Simulation summary

1. a-Al2O3 (7.2 F/nm²), surface Al atom (bonded to F and 4 O, and to F of the adsorbate; 3.5 Å below the adsorbate-free surface's top heavy atom) beside reacted NF3 (split into NO (with O from the slab, with no bond to the surface) and 3 × F (on Al)), coverage 0.90 × 10¹⁴ cm⁻²: PBEsol ΔSCF on r2SCAN+rVV10 geometries (remark: its lab check passed, but had no case like this; one small patch, and a learned potential made the glass; the surface is metastable, as it has a lower form; its calibration, in a metal, may not carry over; other products may be lower) aluminum 2p3/2 ionisation energy referred to the adsorbate-free surface's vacuum level after calibration against a single measured line 81.34 eV